Calculated properties

At the optPBE-vdW level, MgLaGe2 in P4/mmm shows a mean density of states in a window of roughly ±0.2 eV centred on E_F of 0.506 states/eV per atom, an average electron speed at the Fermi level of 6.856 10⁵ m/s, an isotropic shear modulus μ (Hill approximation) of 32.70 GPa, a VRH-averaged elastic modulus E of 82.34 GPa, a single-crystal elastic constant C11 of 88.65 GPa and a single-crystal elastic constant C12 of 32.87 GPa.
According to DFT (r2SCAN), TiRuAl4 in Amm2 has a mean density of states in a window of roughly ±0.2 eV centred on E_F of 0.423 states/eV per atom, an intraband plasma frequency ω_p (isotropic average) of 4.085 eV and a bulk resistivity × MFP, directional mean of 14.78 10⁻¹⁶ Ω m².